Computed values

1. intermetallic SrCa₂Ir (No. 63), (001) facet, 18.4 Å thin film: r2SCAN meta-GGA DOS within ~0.2 eV of EF 0.471 states/eV per atom
2. intermetallic ScAu₅ (No. 12), (010) facet, 8.1 Å thin film: BLYP calculated E_gap 0.00 eV
3. hafnium zirconium boride HfZrB₄ (No. 191), point defect Ti_Zr, substitution level 1/4: DFT-LDA DOS within ~0.4 eV of EF 0.101 states/eV per atom
4. magnesium copper indium telluride MgCuInTe₃ (No. 8), (010) facet, 8.9 Å thin film: MS0 CBM depth below vacuum 3.63 eV
5. β1-Ni₃Si, vanadium-on-nickel substitution, substitution level 1/24: DFT (PBEsol) DOS within ~0.4 eV of EF 0.654 states/eV per atom, near-EF spin polarization 0.68 %, net magnetic moment of the simulation cell (spin only) 1.106 μ_B, maximum atom-resolved spin moment 0.463 μ_B
6. thallium copper selenide TlCuSe (No. 129), sheet, 2 layers thick: r2SCAN+rVV10 CBM depth below vacuum 2.73 eV
7. Ba3Y2MoO9 (P-3m1), neutral Ba vacancy (site 1 of 2), 30-atom cell: r2SCAN+rVV10 net magnetic moment of the simulation cell (spin only) 2 μ_B, maximum atom-resolved spin moment 0.388 μ_B
8. hafnium tantalum nickel silicide HfTaNiSi₂ (No. 12): HSE06 hybrid DFT DOS within ~0.2 eV of EF 0.325 states/eV per atom
9. intermetallic CaTl₃ (No. 221): rMS-RPBEl DOS within ~0.2 eV of EF 0.537 states/eV per atom, ⟨vF⟩ 9.152 10⁵ m/s
10. Nb2Sn3S10 (C2/m): TASK calculated Eg^dir 0.426 eV
11. barium zinc aluminum germanide BaZn₂AlGe (No. 107), point defect V_Ge×, 25-site supercell: DFT (PBEsol) DOS within ~0.4 eV of EF 0.367 states/eV per atom
12. strontium lanthanum platinum phosphide SrLaPt₂P₂ (No. 164), point defect Sr_La×, 24-atom simulation cell, with respect to the elemental phases: r2SCAN meta-GGA formation energy 1.13 eV
13. zirconium nickel silicide ZrNi₂Si₂ (No. 139), vanadium-on-zirconium substitution, substitution level 1/5: r2SCAN meta-GGA a-axis lattice constant 3.714 angstrom, lattice parameter c 9.705 angstrom, ⟨d⟩ from the doped site to its 16 NNs 2.953 angstrom, ΔV/V (per-atom volumes) -1.288 %
14. magnesium cadmium telluride MgCd₂Te₃ (No. 4), point defect V_Cd× (site 1 of 2), 24-atom simulation cell, with respect to the elemental phases: DFT (PBEsol) (remark: doubtful) formation energy 2.76 eV
15. zircon GdVO₄, point defect Y_Gd, substitution level 1/6: DFT (PBEsol) calculated widest DOS gap near the Fermi level EF 2.921 eV, calculated highest occupied to lowest unoccupied eigenvalue gap 2.921 eV
16. tantalum chromium molybdenum carbide TaCrMo₄C₄ (No. 10): r2SCAN+rVV10 V/N 11.5 A^3/atom